| Formula | Method | Remark | Standard deviation over sites of the Fermi level, counted upwards from the conduction band minimum, at which the ion takes two electrons and parts into a neutral O vacancy and a distant ion (charge +1) [eV] |
|---|---|---|---|
| one Cl atom replacing one O atom in amorphous In-Ga oxide (In:Ga atomic ratio 2:1) | r2SCAN | a learned potential made the glass; not checked against measurements; only 4 of 8 sites gave a value; the sites that gave a value needn't be typical; some of the neutral vacancies are shallow in r2SCAN, and may ionise in a larger cell | 0.34 |